DFT results

La2NiCuO6 (11-20) [R-3], 5.4 Å slab / DFT (PBEsol) / net magnetization: 0.12 μB/atom
MnB (001) [Cmcm], 13.2 Å slab / HSE06 hybrid DFT / net magnetization: 1.35 μB/atom
Rh3Co7 [Amm2] / DFT (PBEsol) / net magnetization: 1.32 μB/atom
MoCo3 [Pmmn] / HSE12 / net magnetization: 1.26 μB/atom
VCoAs [Pnma] / DFT (PBEsol) / net magnetization: 0.26 μB/atom
IrCoGe2 (110) [Fm-3m], 4.2 Å slab / optB86b-vdW+SOC / net magnetization: 0.00 μB/atom
HfCo4As2 (100) [P4_2/mnm], 3.5 Å slab / HSE06 hybrid DFT / net magnetization: 1.02 μB/atom
FeIr3Ga2 [P4/mmm] / HSE06 hybrid DFT / net magnetization: 0.75 μB/atom
CuF3 [C2/m], sheet, 2 layers / rVV10 / net magnetization: 0.50 μB/atom
CeTeCl (001) [P4/nmm], 8.1 Å slab / r2SCAN meta-GGA / net magnetization: 0.33 μB/atom
NiBi2O6 (001) [P4_2/mnm], 4.9 Å slab / DFT (PBEsol) / net magnetization: 0.22 μB/atom
Fe3SnGe, slab model of the (10-11) surface, film thickness ~8 Å, plane indexed on the ordered lattice, Os replacing the outermost Fe atoms / DFT (PBEsol) / net magnetization: 0.95 μB/atom